HSE06 predicts that As substituting for Si (site 5 of 5) in Si5C7 (Pm) (1 in 20) has a computed largest gap near E_F of 1.186 eV and a computed energy separation between the highest filled and lowest empty states of 0.000 eV.

r2SCAN+rVV10 predicts that the (001) surface of MnSe2O5 (C2/c) (10.2 Å thin film) has a maximum local spin moment of 4.399 μ_B.

r2SCAN predicts that the Ge_P defect in Sc6P2As3Sb (C2/m) (1 out of 6) has a mean density of states in a window of roughly ±0.4 eV centred on E_F of 0.173 states/eV per atom.

HSE06 gives Ir4Cu3Pd (C222) a polycrystalline longitudinal sound velocity of 4.901 km/s, a polycrystalline transverse sound velocity of 2.477 km/s and a Debye temperature Θ_D from the average sound velocity of 348.7 K.

HSE06 predicts that BeAg2SnTe3S (P1) has a formation energy referenced to the I-4 phases of BeAg2SnS4 and BeAg2SnTe4 of 17.88 meV atom⁻¹.

SG4 predicts that CaIrAl4Si2 (P4/mmm) has a mean density of states in a window of roughly ±0.4 eV centred on E_F of 0.224 states/eV per atom.

PBEsol predicts that TeSe5 (C2) has an a of 12.62 angstrom, a unit-cell edge length b of 4.054 angstrom, a unit-cell edge length c of 7.077 angstrom, a density ρ of 5.748 g cm⁻³, a mean nearest-neighbor separation of 2.488 angstrom and a β (conventional cell) of 123.5 degrees.

PBEsol gives the (010) surface of Ti4MoBi (C2/m) (6.8 Å film) a vacuum work function of 3.54 eV.

r2SCAN predicts that P substituting for As (site 1 of 3) in CuGe3As4 (Pmn21) (1 in 16) has an average nearest-neighbor distance at the 4-coordinate dopant site of 2.341 angstrom and a volumetric strain based on volume per atom of -0.997 %.

PBEsol predicts that the (001) surface of Ta6WMo5 (Immm) (13.5 Å thin film) has a γ_surf of 2.99 J m⁻².

HSE12 gives the (100) surface of RhPd4Ni4 (I4/mmm) (7.9 Å thin film) (remark: doubtful: the cells may be in different spin or electronic states, so their differences needn't come from the stated change) a magnetization M of 0.80 μB per atom.

r2SCAN+D3(BJ) gives a sheet of ZrNbSe4 (P2/m) (thickness 1 layer) a mean nearest-neighbor separation of 2.628 angstrom, a thickness t measured between outermost atomic centres of 3.245 angstrom, an a of 3.631 angstrom and a unit-cell edge length b of 6.312 angstrom.

r2SCAN gives the Co_Al defect (11-fold site) in IrAl3 (P6_3/mmc) (4.17% Co-doped) a mean density of states in a window of roughly ±0.4 eV centred on E_F of 0.202 states/eV per atom.

rVV10 gives a sheet of HfZrSeTe3 (Cm) (thickness 1 layer) a ΔH_f of -0.80 eV/atom.

HSE06 predicts that L12 YbTl3 has a mean density of states in a window of roughly ±0.2 eV centred on E_F of 0.444 states/eV per atom and a mean carrier speed at the Fermi energy of 11.24 10⁵ m/s.

PBEsol predicts that the Al_Be defect (next to 10 Be, 1 Ni and 3 Zn) in Be6NiZn (R-3m) (1 out of 24) (remark: doubtful) has a substitutional energy of 0.62 eV.